According to GGA-PBEsol, NbTa3TiC5 (#160) (under uniaxial strain of -3% in the [0001] direction) has a density of states within about 0.2 eV of the Fermi energy of 0.284 states/eV per atom, an E_strain of 14.37 meV atom⁻¹ and an applied uniaxial stress (σ > 0 for tension) of -14.13 GPa.

According to LAK, Ta2NbZrSi4 (#47) (under 9 GPa) has a density of states within about 0.2 eV of the Fermi energy of 0.406 states/eV per atom.